{"formula": "AgBiCrMoO8", "sg": "I-4", "xc": "r2SCAN meta-GGA", "remark": "doubtful: it includes the strain energy of another functional's geometry", "E_mix (ref. AgBiCr2O8 and AgBiMo2O8, both I-4) [meV atom⁻¹]": -3.282}